Computed values

formula, system, functional, remark, activation energy relative to the separately adsorbed reactants [eV]
CH2CC(O)CCHCHC* + O* → CHCC(O)CCHCHC* + OH* on Ir(111), -, optB88-vdW//rev-vdW-DF2, "the same calculation in rev-vdW-DF2 missed its lab check; close to its periodic image, so may depend on the cell's size; a much lower path may exist", 1.34
CH3NC* + O* → CH2NC* + OH* on Mo(111), -, r2SCAN+rVV10//rev-vdW-DF2, the same calculation in rev-vdW-DF2 missed its lab check, 1.25
the reaction acac* + O* → CH3C(O)CHC(CH2)O* + OH* on Rh(211), acac: acetylacetonate, r2SCAN+rVV10//rev-vdW-DF2, "the same calculation in rev-vdW-DF2 missed its lab check; a lower path, on which other bonds change too, may exist; the barrier may be too low, as DFT didn't follow the whole path; the slab's lower magnetic state isn't used", 0.91
CH2C(CH2)CH2O* + O* → CH2C(CH2)CHO* + OH* on Ru(0001), -, RPBE//rev-vdW-DF2, -, 1.47